Computed values

manganochromite (manganese chromite); r²SCAN+U; splitting (bipolar): 0.09 eV
Co$_3$OF$_5$ in Cm; r2SCAN meta-GGA; splitting (bipolar): 0.85 eV
MnCr$_2$S$_4$ (manganese thiochromite) in C2/m; r2SCAN meta-GGA; splitting (bipolar): 0.00 eV